Computed values

TbAu2Al2 (P4/nmm) | r2SCAN meta-GGA | CIELAB lightness: 75 | colour parameter a*: 7 | color parameter b*: 4 | CIELAB chroma C*: 8
FePt3 (Pmmn) | r2SCAN meta-GGA | avg. Bader vol. (Fe): 9.6 Å³ | avg. Bader vol. (Pt): 16.4 Å³
La4Mo2O11 (P4_2/n) | r²SCAN+U | net magnetic moment μ: 0.00 μ_B/atom
Zr2NiPtCu2In2 (P-4m2) | r2SCAN meta-GGA | free-carrier plasma frequency: 3.23 eV | root-mean-square Fermi velocity: 4.33 ×10⁵ m/s | ρλ: 21.4 ×10⁻¹⁶ Ω m² | min. plasma freq.: 3.22 eV | maximum plasma frequency: 3.23 eV | resistivity scaling figure of merit ρλ for the best axis: 20.9 ×10⁻¹⁶ Ω m²
Ba2SrMg2In2 (R-3m) | r2SCAN meta-GGA | electric field gradient (EFG) V_zz at indium nuclei: 3.93 ×10²¹ V/m² | In quadrupolar asymmetry parameter η_Q: 0.00 | absolute value of the nuclear quadrupole coupling constant of indium: 73.4 MHz | highest pure quadrupole resonance frequency of indium: 12.2 MHz
Rh4Cu3 (I4/mmm) | r2SCAN meta-GGA | bulk modulus K: 214 GPa
ScMg2Zn (Cmcm) | r2SCAN meta-GGA | optical dielectric constant (real part, 633 nm): -5.9 | imaginary part of the dielectric function at 633 nm: 18
C5H11NO2S (C2/c) | r²SCAN+rVV10 | electric field gradient (EFG) V_zz at nitrogen nuclei: 2.84 ×10²¹ V/m² | N quadrupolar asymmetry parameter η_Q: 0.13 | absolute value of the nuclear quadrupole coupling constant of nitrogen: 1.40 MHz | highest pure quadrupole resonance frequency of nitrogen: 1.10 MHz | electric field gradient (EFG) V_zz at sulfur nuclei: -26.9 ×10²¹ V/m² | S quadrupolar asymmetry parameter η_Q: 0.59
PdPtCuIn (I-4m2) | r2SCAN meta-GGA | optical dielectric constant (real part, 633 nm): -5.1 | imaginary part of the dielectric function at 633 nm: 16
Y2CoSe (Cmcm) | r2SCAN meta-GGA | electric field gradient (EFG) V_zz at cobalt nuclei: 2.75 ×10²¹ V/m² | Co quadrupolar asymmetry parameter η_Q: 0.67 | absolute value of the nuclear quadrupole coupling constant of cobalt: 28.0 MHz | highest pure quadrupole resonance frequency of cobalt: 5.70 MHz | electric field gradient (EFG) V_zz at selenium nuclei: 1.15 ×10²¹ V/m² | Se quadrupolar asymmetry parameter η_Q: 0.51
rock-salt LiI | HSE06 hybrid DFT | calculated energy gap: 5.31 eV; vs lab value: band gap = 6.0 eV
In4SbS8 (Cm) | r²SCAN+rVV10 | 5s-projected electron count per In site in the occupied bands: 0.9 | In 5s-band center vs. E_F (occupied states): -6.30 eV | 5p-projected electron count per In site in the occupied bands: 1.5 | 5s-projected electron count per Sb site in the occupied bands: 1.7 | Sb 5s-band center vs. E_F (occupied states): -9.08 eV | 5p-projected electron count per Sb site in the occupied bands: 2.4
Pd2As (P-62m) | r2SCAN meta-GGA | CIELAB lightness: 80 | colour parameter a*: 0.00 | color parameter b*: 7 | CIELAB chroma C*: 7
SrNiAlSi2 (I-4m2) | r2SCAN meta-GGA | avg. Bader vol. (Sr): 17.0 Å³ | avg. Bader vol. (Ni): 15.9 Å³ | avg. Bader vol. (Al): 7.2 Å³ | avg. Bader vol. (Si): 23.9 Å³
YGeS (I4/mmm) | r2SCAN meta-GGA | optical dielectric constant (real part, 633 nm): -2.4 | imaginary part of the dielectric function at 633 nm: 4.5
Nb4NiAs (P4/mcc) | r2SCAN meta-GGA | 4p-projected electron count per As site in the occupied bands: 3.5 | As 4p-band center vs. E_F (occupied states): -5.15 eV
Tl2AgAlCl6 (P-3m1) | r²SCAN+rVV10 | absolute value of the nuclear quadrupole coupling constant of aluminum: 0.354 MHz | highest pure quadrupole resonance frequency of aluminum: 0.106 MHz | electric field gradient (EFG) V_zz at chlorine nuclei: 6.86 ×10²¹ V/m² | Cl quadrupolar asymmetry parameter η_Q: 0.82 | absolute value of the nuclear quadrupole coupling constant of chlorine: 13.5 MHz | highest pure quadrupole resonance frequency of chlorine: 7.49 MHz
Co3MnSe4 (P-43m) | r2SCAN meta-GGA | Pugh's ductility index (B/G): 1.35 | speed of longitudinal sound waves: 3.47 km/s | speed of sound (transverse waves): 2.12 km/s | average speed of sound: 2.34 km/s | Debye temp.: 251 K | minimum lattice thermal conductivity κ_min: 0.56 W m⁻¹ K⁻¹
NaCu3MnS4 (P-43m) | r2SCAN meta-GGA | mean atomic volume: 19.2 Å³ per atom
KCdSbCl6 (P312) | r²SCAN+rVV10 | electric field gradient (EFG) V_zz at potassium nuclei: -0.182 ×10²¹ V/m² | K quadrupolar asymmetry parameter η_Q: 0.00 | absolute value of the nuclear quadrupole coupling constant of potassium: 0.265 MHz | highest pure quadrupole resonance frequency of potassium: 0.133 MHz | electric field gradient (EFG) V_zz at cadmium nuclei: 0.32 ×10²¹ V/m² | Cd quadrupolar asymmetry parameter η_Q: 0.00
Sc2Ni4P3 (P-62m) | r2SCAN meta-GGA | mean atomic volume: 13.0 Å³ per atom
Ti6CuSe2 (P-62m) | r2SCAN meta-GGA | G: 73.6 GPa | Young's modulus (Y): 188 GPa | Poisson's ratio (μ): 0.28 | density: 5.96 g/cm3 | bulk modulus of elasticity: 139 GPa | Ranganathan–Ostoja-Starzewski anisotropy index: 0.03
C7H8AgN3O4 (P-1) | r²SCAN+rVV10 shifted to the HSE06 gap | long-wavelength refractive index: 1.80 | high-frequency dielectric constant ε_∞: 3.25 | index of refraction n for 589 nm light: 1.85 | zero-frequency electronic birefringence Δn(0): 0.280 | birefringence value (Δn) at λ = 589 nm: 0.321 | constringence: 22
Rb2BaNp2O7 (I4/mmm) | HSE06 hybrid DFT | calculated energy gap: 2.54 eV